crystal & system & theory & remark & result \\
\hline
wurtzite Al₀.₆₇Sc₀.₃₃N(0001) thin-film capacitor with its top and bottom Mo(110) electrodes shorted together & 8 cation planes thick, ordered alloy with zigzag chains of the rarer cation, at +1% biaxial strain, bcc Mo strained to fit the film, abrupt single-domain model, planes counted from the interface that the polarization points away from & r2SCAN+rVV10 & not checked against measurements & mean Bader charge per cation in cation plane 7 2.22 e; mean Bader charge per cation in cation plane 8 2.05 e \\
a-GaZnO (Ga:Zn = 1:1) & Zn atom (neighbours O at 1.96, 1.99 and 2.10 Å; H at 1.57 Å; nearest metal Zn at 2.59 Å; 1.57 Å from the defect) at interstitial H (charge -1; as H on metal; nearest metals Zn at 1.6 Å, Zn at 2.0 Å, Zn at 3.2 Å, Ga at 3.2 Å and Zn at 3.5 Å) & HSE06 on r2SCAN geometries & such values missed their lab check; a learned potential made the glass; usually not the lowest form at this charge & QCC C_Q for Zn-67 -33.6 MHz; quadrupolar asymmetry 0.83 \\
Si(CH₃)(OH)₂–OSiH₃ + H₃PO₄ (aqueous Si–O cleavage, low-k organosilicate cluster model) & microsolvated by 6 extra waters, 1 mol/L etchant, associative route & LC-ωPBE-D3(BJ)/SMD//B3LYP-D4 & this method missed its lab check & ΔGRC relative to isolated reactants (T = 25 °C) 12.7 kJ/mol; ΔG_TS1 vs. isolated reactants (Si–O bond making plus 2 H transfers, T = 25 °C) 68.9 kJ/mol; ΔG‡(TS2) with respect to the separated reactants for Si–O bond scission at 25 °C 70.7 kJ/mol; G(product complex) − G(separated reactants) at 25 °C 28.8 kJ/mol \\
shorted MIM structure of (001)-oriented P4mm BaTiO₃ with (110)-oriented, oxygen-terminated IrO₂ plates & 11 cation planes thick, ending in TiO2, rutile IrO2 strained to fit the film, abrupt single-domain model & r2SCAN+rVV10 & not checked against measurements & lower principal value of the electrode's lattice-mismatch strain when fitted to the film (positive if stretched) -1.3 %; maximum in-plane principal strain applied to the electrode to match the film (positive for tension) -1.3 % \\